Simulation summary

| Compound | Space group | Case | Functional | Remark | Result |
|---|---|---|---|---|---|
| VMoO5 (vanadyl molybdate) | Cm | temp. 600 K | r2SCAN+U | - | median heat-carrier speed in the least thermally conductive direction 2.1 km s⁻¹; τ_median of heat carriers along the axis of smallest κ 5.4 ps |
| Ag2MnSnS4 | I-4 | - | DFT (r2SCAN) | without LO-TO splitting | highest-frequency Γ mode without LO–TO splitting 337 cm⁻¹ |